First-principles data

Within WC, BP (#187) is found to have a mean density of states in a window of roughly ±0.2 eV centred on E_F of 0.308 states/eV per atom, an average Fermi velocity of 14.11 10⁵ m/s and a ΔE relative to the ZB phase of 1258 meV per atom.

In the lab, BeNi (Pm-3m) shows a Young's modulus of 186 GPa (B2). Within GGA-PBEsol, BeNi (Pm-3m) is found to have a mean density of states in a window of roughly ±0.2 eV centred on E_F of 0.478 states/eV per atom, an average Fermi velocity of 4.577 10⁵ m/s, a modulus of rigidity (Hill average) of 99.90 GPa, a Hill-averaged Young's modulus of 256.4 GPa, an elastic constant C11 of 270.3 GPa and an elastic constant C12 of 160.7 GPa.

Within LDA, CsCl-type CoAl is found to have a mean density of states in a window of roughly ±0.2 eV centred on E_F of 0.392 states/eV per atom and an average Fermi velocity of 3.178 10⁵ m/s.

Within PW91, 211 MAX phase Nb2AlC is found to have a mean density of states in a window of roughly ±0.2 eV centred on E_F of 0.399 states/eV per atom.

Within AM05, HfF2 (I4/mmm) is found to have a mean density of states in a window of roughly ±0.2 eV centred on E_F of 0.540 states/eV per atom and an average Fermi velocity of 3.734 10⁵ m/s.

L10 NiCu was studied in GGA-PBE (remark: doubtful), where its mean density of states in a window of roughly ±0.2 eV centred on E_F equals 1.213 states/eV per atom.

Within PW91, NaZnSb (#129) (-1% biaxial strain in the (001) plane) is found to have a mean density of states in a window of roughly ±0.2 eV centred on E_F of 0.092 states/eV per atom.

Within GGA-PBE, rocksalt LaSb (#225) is found to have a mean density of states in a window of roughly ±0.2 eV centred on E_F of 0.133 states/eV per atom, a modulus of rigidity (Hill average) of 29.29 GPa, a Hill-averaged Young's modulus of 74.03 GPa, an elastic constant C11 of 126.8 GPa, an elastic constant C12 of 14.90 GPa and an elastic constant C44 of 18.40 GPa.

B11 ZrAg (P4/nmm) was studied in optB88-vdW, where its mean density of states in a window of roughly ±0.2 eV centred on E_F equals 0.572 states/eV per atom and its average Fermi velocity equals 4.957 10⁵ m/s.

B2 AuZn (Pm-3m) was studied in WC+SOC, where its mean density of states in a window of roughly ±0.2 eV centred on E_F equals 0.240 states/eV per atom and its average Fermi velocity equals 14.30 10⁵ m/s.

Within GGA-PBE, NaCl-type ScAs (at 4 GPa) is found to have a mean density of states in a window of roughly ±0.2 eV centred on E_F of 0.136 states/eV per atom, an unscreened plasma energy averaged over polarisation directions of 3.088 eV and a ρ_0λ averaged over transport directions of 38.21 10⁻¹⁶ Ω m².

Within PW91, TiTaCN (#123) is found to have a mean density of states in a window of roughly ±0.2 eV centred on E_F of 0.343 states/eV per atom and an average Fermi velocity of 7.918 10⁵ m/s.

Within WC, 3R-CaSi2 (R-3m) is found to have a mean density of states in a window of roughly ±0.2 eV centred on E_F of 0.248 states/eV per atom and an average Fermi velocity of 4.073 10⁵ m/s.

Within r²SCAN, anti-CdI2-type Ta2C (+1% uniaxial strain along [0001]) is found to have a mean density of states in a window of roughly ±0.2 eV centred on E_F of 0.226 states/eV per atom, a strain-induced change in total energy of 2.012 meV per atom and a uniaxial stress (tension positive) of 4.564 GPa.

Within GGA-PBEsol, hcp Mg (+1% biaxial strain in the (0001) plane) is found to have a mean density of states in a window of roughly ±0.2 eV centred on E_F of 0.432 states/eV per atom, an unscreened plasma energy averaged over polarisation directions of 7.732 eV, an in-plane Drude plasma frequency of 7.587 eV, an unscreened plasma frequency along c of 8.013 eV, a ρ_0λ averaged over transport directions of 9.488 10⁻¹⁶ Ω m² and a product of resistivity and electron mean free path in the ab plane of 9.783 10⁻¹⁶ Ω m².

K (#229) was studied in LDA, where its mean density of states in a window of roughly ±0.2 eV centred on E_F equals 0.717 states/eV per atom and its average Fermi velocity equals 8.147 10⁵ m/s.